Simulation summary

crystal; system; theory; remark; result
H2O(ads) on Mo3Si(110) with Si termination; -; rev-vdW-DF2; this method missed its lab check; surface binding energy of the adsorbate, E_b (negative if bound) -0.60 eV
CF2 adsorbed on the hydroxylated (0001) surface of α-Al2O3, with 15.3 bridging OH groups per nm²; not dissociated, surface concentration 0.73E14 cm-2; HSE06-D3//r2SCAN+rVV10; not checked against measurements; adsorption energy, negative when adsorption is favourable -0.58 eV
NH3 on the (110) surface of molybdenum precovered with 5.3 chlorine atoms per nm²; slab area 1.12 × 10⁻¹⁴ cm² per cell; rev-vdW-DF2; this method missed its lab check on clean surfaces; "surface binding energy of the adsorbate, E_b (negative if bound) -0.93 eV; change in adsorption energy relative to the clean surface (positive = weaker binding) 0.19 eV"
H2O/RuO2(110), clean surface; not dissociated, surface concentration 0.85E14 cm-2; r2SCAN+rVV10; "this method missed its lab check; the slab's magnetism is unchecked; the slab's magnetism is probably much exaggerated"; adsorption energy, negative when adsorption is favourable -1.42 eV